Computed values

With HSE06, we obtain for a neutral La interstitial in BaLaTi2O5 (P4/mmm) (36-atom cell, from the pure elements) (remark: doubtful: it includes the strain energy of another functional's geometry) a formation enthalpy of 8.0 eV.
With HSE06, we obtain for a neutral vacant Cr site (next to 4 Cr and 4 V) in Cr3V (Cmcm) (supercell of 32 atoms, under vanadium-rich conditions) (remark: doubtful: it includes the strain energy of another functional's geometry) a formation enthalpy of 3.5 eV.
With rMS-RPBEl, we obtain for a neutral Pd-on-Sb antisite in PdPtSb2 (P-3m1) (36-atom cell, from the pure elements) (remark: doubtful: it includes the strain energy of another functional's geometry) a formation enthalpy of 1.1 eV.
With MACE-MPA-0 (machine-learned potential), we obtain for a neutral Ir-on-Zn antisite defect (next to 4 Ir and 8 Zn) in Zn5Au2Ir (C2/m) (32-atom supercell, referenced to the pure elements) a formation enthalpy of -0.1 eV.
With PET-OMat-S (machine-learned potential), we obtain for a neutral Ni-on-Mg antisite defect in In2NiRh4Mg (P4/mmm) (32-atom supercell, referenced to the pure elements) a formation enthalpy of 1.8 eV.
Calculations on a neutral vacant Cs site (11-fold site) in BeCs4P2 (R-3m) (28-atom supercell, referenced to the pure elements) with PBEsol (remark: doubtful) yield a formation enthalpy of 1.6 eV.
Calculations on a neutral Au-on-Pd antisite defect in ZnAu5Pd2 (Pbam) (32-atom supercell, referenced to the pure elements) with r²SCAN yield a formation enthalpy of 0.5 eV.
Calculations on a neutral Ta-on-vanadium antisite defect in Ru5VTa2 (Pbam) (32-atom supercell, referenced to the pure elements) with SCAN (remark: doubtful: it includes the strain energy of another functional's geometry) yield a formation enthalpy of -0.1 eV.
Calculations on a neutral In-on-Au antisite defect (site 2 of 2) in InAu4Sb (P2/c) (24-atom supercell, referenced to the pure elements) with r²SCAN yield a formation enthalpy of 0.1 eV.
With HSE06, we obtain for a neutral vacant Sb site in VHf6Sb2 (P31m) (27-atom supercell, referenced to the pure elements) (remark: doubtful: it includes the strain energy of another functional's geometry) a formation enthalpy of 4.0 eV.
With HSE06, we obtain for a neutral vacant Al site (site 3 of 4) in Al8Ca3Ba (R3m) (48-atom supercell, referenced to the pure elements) (remark: doubtful: it includes the strain energy of another functional's geometry) a formation enthalpy of 1.2 eV.
With r²SCAN, we obtain for a neutral Al-on-Sb antisite defect (site 2 of 2) in AlGa5N3Sb3 (Cm) (36-atom supercell, referenced to the pure elements) a formation enthalpy of 1.6 eV.
Calculations on a neutral vacant Zr site (4-fold site) in Zr4SiC2 (P21/m) (28-atom supercell, referenced to the pure elements) with PBEsol yield a formation enthalpy of 6.3 eV.
With r²SCAN, we obtain for a neutral K vacancy in KMgCl3 (P4/mbm) (40-atom cell, from the pure elements) a formation enthalpy of 5.8 eV.
Calculations on a neutral Mo self-interstitial in MoHfN2 (P-6m2) (32-atom supercell, referenced to the pure elements) with r²SCAN yield a formation enthalpy of 4.5 eV.
Calculations on a neutral Mg vacancy (next to 3 S and 1 Se) in Mg3Cd5S6Se2 (Cm) (32-atom cell, from the pure elements) with HSE06 (remark: doubtful: it includes the strain energy of another functional's geometry) yield a formation enthalpy of 6.7 eV.
Calculations on a neutral Ge self-interstitial in GaNi3La2Ge4 (P-4m2) (30-atom supercell, referenced to the pure elements) with PET-OMat-S (machine-learned potential) yield a formation enthalpy of 2.3 eV.
Calculations on a neutral Te vacancy (next to 3 Ge) in Ge2Bi2S2Te3 (R3m) (36-atom cell, from the pure elements) with r2SCAN+rVV10 yield a formation enthalpy of 2.6 eV.
Calculations on a neutral Se-on-Pt antisite (site 2 of 5) in Pt5S4Se6 (P3m1) (60-atom cell, from the pure elements) with PET-MAD-S 1.6+D3(BJ) (machine-learned potential) yield a formation enthalpy of 2.2 eV.
Calculations on a neutral Ta-on-Mo antisite defect in TaMo2TiS8 (P-6m2) (36-atom supercell, referenced to the pure elements) with rVV10 yield a formation enthalpy of -0.6 eV.
With PBEsol, we obtain for a neutral As-on-Hf antisite defect in CoHfYAs2 (P63mc) (30-atom supercell, referenced to the pure elements) a formation enthalpy of 2.7 eV.
With LDA, we obtain for a neutral O interstitial in Zn2ScLa (P4/mmm) (32-atom supercell, referenced to the pure elements) (remark: doubtful: it includes the strain energy of another functional's geometry) a formation enthalpy of -4.8 eV.
Calculations on a neutral vacant Au site (12-fold site) in GaAu5Sc6 (C2/m) (36-atom supercell, referenced to the pure elements) with r²SCAN yield a formation enthalpy of 2.1 eV.
Calculations on a neutral vacant C site in Co2FeScC (P4/mmm) (30-atom supercell, referenced to the pure elements) with r²SCAN (remark: doubtful) yield a formation enthalpy of 0.3 eV.
Calculations on a neutral Ti vacancy (12-fold site) in Ti6CuGa2 (P-62m) (27-atom cell, from the pure elements) with r2SCAN+D3(BJ)-ATM yield a formation enthalpy of 2.6 eV.
Calculations on a neutral B interstitial in Al2YLa (Fm-3m) (32-atom supercell, referenced to the pure elements) with PET-MAD-S 1.6 (machine-learned potential) yield a formation enthalpy of 0.6 eV.
With r2SCAN+rVV10, we obtain for a neutral vacant In site in In2Cu9Ti (C2/m) (36-atom supercell, referenced to the pure elements) a formation enthalpy of 1.5 eV.
Calculations on a neutral Br-on-Cl antisite defect in a sheet of Bi2O2ClBr (-2% equibiaxial in-plane strain on a 24-atom cell, with the pure elements as reservoirs) with WC (remark: doubtful: it includes the strain energy of another functional's geometry) yield a formation enthalpy of 0.2 eV.
With MACE-MPA-0 (machine-learned potential), we obtain for a neutral vacant Si site (site 1 of 6) in Sn3Ge7Si6 (R3m) (48-atom supercell, referenced to the pure elements) a formation enthalpy of 2.1 eV.
With MACE-MPA-0 (machine-learned potential), we obtain for a neutral vacant Zn site (11-fold site) in Zn4AuIr2 (Cmmm) (28-atom supercell, referenced to the pure elements) a formation enthalpy of 1.9 eV.
Calculations on a neutral vacant Ir site (site 4 of 5) in Ir12Hf3Sc (P4/mmm) (32-atom supercell, referenced to the pure elements) with r²SCAN (remark: doubtful) yield a formation enthalpy of 2.4 eV.
Calculations on a neutral Cl vacancy in CsZnInCl6 (P312) (27-atom cell, from the pure elements) with LDA (remark: doubtful: it includes the strain energy of another functional's geometry) yield a formation enthalpy of 3.1 eV.